orthorhombic PtSi (space group Pnma), (001) surface, 5.9 Å film; rev-vdW-DF2; work function: 4.90 eV; vs expt.: PtSi (Pnma): work function = 4.97 eV
(10-10)-oriented PdNiSi surface (space group P-62m), 10.6 Å slab; GGA-PBEsol; work function: 4.82 eV
(010)-oriented TiTa2NbO8 surface (space group Imm2), 3.4 Å slab; GGA-PBEsol; work function: 5.12 eV
lautite (CuAsS) (space group Pnma), (001) surface, 5.4 Å film; GGA-PBEsol; work function: 4.73 eV